Simulation summary

| crystal | space group | method | minimum optical phonon frequency ω_min at the Γ point (imaginary modes negative) [cm-1] |
|---|---|---|---|
| AlZn | P4/mmm | PBE | 148.9 |